Simulation summary

formula  system  method  remark  result
Hf0.5Zr0.5O2:Si (Pca2₁, Si on 6.25% of cation sites)  stress-free, single Hf15Zr15Si2O64 special quasirandom structure, collective polarization reversal through the Pbcm intermediate with oxygen crossing the cation planes  r2SCAN+rVV10  not checked against measurements  switching barrier 182.5 meV per formula unit; energy of the reversed state relative to the start, with the dopants left in place 0.1 meV per formula unit; spontaneous polarization (half the charge switched along c) 81.1 μC/cm²
bimolecular gas-phase abstraction step SiH3 + RhCl(CO)2 → SiH3Cl + Rh(CO)2  -  r2SCAN-D4//ωB97X-D3(BJ)  the same calculation in ωB97M-V missed its lab check on activation energies; the saddle lies below the separated products  activation enthalpy at 298 K (from separated reactants, doublet path) -134.1 kJ/mol
free-standing (001) slab of monoclinic (P21/c) HfO2 with 6 cation layers  pristine surfaces, ε_biaxial = -3%  r2SCAN+rVV10  not checked against measurements; the k-mesh can miss a band edge  electron affinity (from the bulk band edge, mean of both faces) 3.40 eV
hydroxylated β-Ga2O3(010), with 5.8 terminal OH and 5.8 bridging OH per nm², after adsorbing 0.7 HCl per nm²  1.37 nm² cell  r2SCAN+rVV10  -  mean Bader charge (added H bonded to 1 O) 0.63 e; mean H-O bond length (added H bonded to 1 O) 0.973 Å